Simulation summary

[rev-vdW-DF2] Co(Me-amd)2 adsorbed on Co/Si-terminated CoSi(100) precovered with 20.5 Co per nm², 1.56 nm² cell, Me-amd: N,N'-dimethylacetamidinate (remark: this method missed its lab check on clean surfaces): adsorption energy (negative values indicate binding) = -5.41 eV, E_ads − E_ads(clean surface), positive if weaker = -0.55 eV
[HSE06-D3//r2SCAN+rVV10] ZnEt2 adsorbed on GaAs(110), with one OH on each top Ga and one H on each top As, coverage 0.74 per nm², intact (remark: not checked against measurements; the surface is metastable, as it has a lower form): E_ads (negative for stable adsorption) = -0.88 eV
[RPBE-D3//r2SCAN+rVV10] OH adsorption on GaN(0001) with Cl coverage of three quarters relative to the top Ga atoms, coverage 0.95 per nm², intact (remark: not checked against measurements; the slab has an unscreened polarization field; at best metastable, as a reacted form is lower in r2SCAN+rVV10): E_ads (negative for stable adsorption) = -1.51 eV
[optB88-vdW//rev-vdW-DF2] Si2H6 adsorbed on Si-terminated tetragonal WSi2(112) precovered with 4.0 N(CH3)2 per nm², 1.24 nm² cell (remark: the same calculation in rev-vdW-DF2 missed its lab check on clean surfaces): adsorption energy (negative values indicate binding) = -0.46 eV, E_ads − E_ads(clean surface), positive if weaker = 0.00 eV
[r2SCAN+rVV10//rev-vdW-DF2] Zn(C2H5)2 adsorbed on Ir(111) precovered with 2.5 Me-amd per nm², 1.61 nm² cell, Me-amd: N,N'-dimethylacetamidinate (remark: the same calculation in rev-vdW-DF2 missed its lab check on clean surfaces; an adsorbed state may be short-lived): adsorption energy (negative values indicate binding) = -1.55 eV
[RPBE//rev-vdW-DF2] Mo(PhEt)2 adsorbed on Mo(110) precovered with 4.6 H per nm², 1.75 nm² cell, PhEt: ethylbenzene (remark: the same calculation in rev-vdW-DF2 missed its lab check on clean surfaces): adsorption energy (negative values indicate binding) = 0.33 eV, E_ads − E_ads(clean surface), positive if weaker = 0.11 eV
[r2SCAN+rVV10] ZnEt2 adsorbate on clean IrO₂(110), coverage 0.83 per nm², intact (remark: this method missed its lab check; the thin slab distorts; at best metastable, as a reacted form is lower in r2SCAN+rVV10): E_ads (negative for stable adsorption) = -2.40 eV
[r2SCAN+rVV10//rev-vdW-DF2] surface-bound AlH(CH₃)Cl on aluminum-terminated Ni₂Al₃(101̄1) (remark: the same calculation in rev-vdW-DF2 missed its lab check): adsorption energy (negative values indicate binding) = -2.44 eV, formation energy relative to Al(s), CH₄(g), HCl(g) and H₂(g) = -2.39 eV
[optB88-vdW//rev-vdW-DF2] adsorbed Al(CH₃)₂Cl on Al-terminated Al₃Ta(110) carrying 7.2 pre-adsorbed Br per nm², 1.4 nm² cell (remark: the same calculation in rev-vdW-DF2 missed its lab check on clean surfaces; the surface itself rearranges; the layer rearranges into a lower form than its reference; may include a further rebuilding of the surface): adsorption energy (negative values indicate binding) = -0.68 eV
[rev-vdW-DF2//r2SCAN+rVV10] O₂ on clean GaP(110), coverage 0.80 per nm², intact (remark: the same calculation in r2SCAN+rVV10 missed its lab check; at best metastable, as a reacted form is lower in r2SCAN+rVV10): E_ads (negative for stable adsorption) = -1.02 eV
[RPBE//rev-vdW-DF2] atomic Cl adsorbed on Al/Rh-terminated RhAl(110) precovered with 4.9 I per nm², 1.01 nm² cell (remark: the same calculation in rev-vdW-DF2 missed its lab check on clean surfaces): adsorption energy (negative values indicate binding) = -2.35 eV, E_ads − E_ads(clean surface), positive if weaker = 0.65 eV
[r2SCAN+rVV10//rev-vdW-DF2] AlCl₃ on Al/Ni-terminated NiAl(110) with preadsorbed acac (2.4 nm⁻²), 1.64 nm² cell, acac: acetylacetonate (remark: the same calculation in rev-vdW-DF2 missed its lab check on clean surfaces): adsorption energy (negative values indicate binding) = -1.92 eV